{"compound": "CuNa5Sb2", "space_group": "R-3m", "method": "GGA-PBEsol", "formation energy [eV/atom]": -0.32}
{"compound": "CdAu2I4", "space_group": "I-42m", "method": "WC", "effective mass of electrons [m0]": 0.15}
{"compound": "moncheite (platinum ditelluride)", "system": "-2.4% biaxial strain in the (0001) plane, other dimensions held", "method": "GGA-PBEsol", "frequency of the lowest Γ-point optical mode (negative values denote imaginary frequencies) [cm^-1]": 113.4}
{"compound": "PtPbBiO6", "space_group": "P312", "method": "HSE06 hybrid DFT", "average volume per atom [Å³/atom]": 13.7}